First-principles data

r2SCAN meta-GGA predicts that Sc2MgMnC (P4/mmm) has a maximum spin moment within an atomic sphere of 2.97 μB.
r2SCAN+U predicts that orthorhombic CuMo₃O₁₀·H₂O (Pnma, #62) has a maximum spin moment within an atomic sphere of 0.77 μB, an average spin splitting within 1 eV below the valence band maximum of 0.007 eV and a mean spin-splitting energy over the first 1 eV of the unoccupied bands of 0.002 eV.
r2SCAN meta-GGA gives tetragonal PtRh₂V (P4/mmm, #123) a maximum spin moment within an atomic sphere of 0.89 μB.
r2SCAN meta-GGA predicts that tetragonal Al₅Fe₄Pd (P4/mmm, #123) has a maximum spin moment within an atomic sphere of 2.21 μB.